Computed values

Within DFT (r2SCAN), NaRu<sub>2</sub>As<sub>2</sub> in I4/mmm is found to have a magnetic moment of 0.00 μB/atom. RbRu<sub>2</sub>P<sub>2</sub> in I4/mmm was studied in DFT (r2SCAN), where its magnetic moment equals 0.00 μB/atom.